First-principles data

compound; space group; case; measured; method; remark; result
V₄Zn₂N; Fd3̄m; -; -; r²SCAN; -; computed band gap 0.00 eV
MnGaPo2; P-3m1; -; -; r²SCAN; -; "shear modulus 8 GPa; Young's modulus 21 GPa"
BiTa₂S₇; Pm; -; -; r²SCAN+rVV10; -; computed band gap 0.00 eV
Y₂TaS₅; P3̄; -; -; r²SCAN+rVV10; -; volume 23.3 Å³/atom
Mn2FeIr; P4/mmm; -; -; r²SCAN, by a search for non-collinear orders; -; net moment with spins free to turn 1.35 μB per formula unit
CrMoO3; R3c; (01-12) surface; -; r²SCAN; may be polar; surface energy 1.53 J/m2
FeNi₃; P6₃/mmc; -; -; r²SCAN; -; "density 8.88 g/cm³; energy above competing phases 9 meV/atom; cohesive energy 4.78 eV/atom; states at Fermi level 0.54 per eV per atom"
HgNi₅O₆; R3̄m; -; -; r²SCAN+U; -; "density 7.97 g/cm³; energy above competing phases 20 meV/atom"
AlGeSe; R3̄m; (0001)-oriented surface; -; r²SCAN+rVV10; -; ionization energy 4.55 eV
CuV₈O₂₀; P2/m; double counting: following, bands: pbesol, kelvin: 600; -; PBEsol+DMFT at 600 K, paramagnetic; -; "paramagnet's gap by DMFT 0.0 eV; mass enhancement by DMFT 1.43; electronic heat capacity coefficient γ by DMFT, per formula unit 34.7 mJ/(mol K²); paramagnet's largest lasting local moment along one axis by DMFT 0.42 μB; largest instantaneous local moment along one axis by DMFT 1.55 μB"
Mn₂RhO₆; P3̄1m; -; -; r²SCAN; -; energy of formation -1.60 eV/atom
Y₃HfPt₄PbBi₃; P4̄3m; -; -; r²SCAN; -; "density 11.67 g/cm³; energy above competing phases 24 meV/atom; cohesive energy 5.31 eV/atom; states at Fermi level 0.01 per eV per atom"
LuVBi₂; I4/mmm; -; -; r²SCAN+rVV10; -; volume 26.2 Å³/atom
NbFe2; P63/mmc; -; -; r²SCAN+rVV10; -; volume 13.5 Å³/atom
Ag3CuTeS; I41md; -; -; HSE06+D3; -; "computed least direct gap 0.86 eV; computed band gap with spin-orbit coupling 0.71 eV; density 7.46 g/cm³; energy above competing phases 68 meV/atom"
MnRh₃Sb₄; C2/m; -; -; r²SCAN+rVV10; -; computed band gap 0.00 eV
rubidium fluosilicate (Rb₂SiF₆); Immm; -; Rb2SiF6 (Fm-3m): density 3.332 g/cm³; r²SCAN; -; "density 3.30 g/cm³; cohesive energy 4.54 eV/atom"
BaCu2NbN3; P21/c; no spin; -; r²SCAN; -; "density 6.19 g/cm³; cohesive energy 4.97 eV/atom"
Ba3V4Ag3; C2/m; no spin; -; r²SCAN; -; energy of formation -0.10 eV/atom
Cu₃O₂; I4₁/amd; -; -; r²SCAN+U; -; lead of the best altermagnetic order over the best other -2.8 meV per magnetic atom
Nb₂MnCoSi₂; P6̄2m; -; -; r²SCAN; -; volume 14.0 Å³/atom
calcite-type aluminium orthoborate; -; compare: mixture; -; GGA-PBEsol; -; band gap in PBEsol 5.80 eV
BaCdInBi₂; P6₃/mmc; (101̄4)-oriented surface; -; r²SCAN+rVV10; -; surface energy 0.55 J/m2
NbCr₂C₂; P6₃/mmc; -; -; r²SCAN; -; "largest atomic moment 2.14 μB; magnetisation 0.00 T; size of the spin polarisation at Fermi level 0.00 %; lead of parallel spins over the best other order -170.7 meV per magnetic atom"
Cu₃Fe₃Sc₅CrO₁₅; P31m; -; -; r²SCAN+U; -; bulk modulus 165 GPa
LiSi₃BO₈; P1; -; -; HSE; -; "computed least direct gap 7.72 eV; density 2.53 g/cm³"
MgAl2TiO6; Pna21; -; -; r²SCAN+rVV10; -; energy of formation -3.32 eV/atom
FeAlGe₂; P4₂/mnm; -; -; r²SCAN; -; energy of formation 0.15 eV/atom
Hf₂Mo; Cmcm; -; -; r²SCAN; -; net moment 0.00 μB/atom
LiSi₂B; P4₂/nmc; (100)-oriented surface; -; r²SCAN; may be polar; surface energy 1.62 J/m2
CaAg₂WS₄; Imma; -; -; r²SCAN; -; energy of formation -0.73 eV/atom
BiCoMn₂O₆; P3̄m1; -; -; r²SCAN+U+rVV10; -; "density 6.64 g/cm³; energy above competing phases 259 meV/atom; states at Fermi level 0.22 per eV per atom"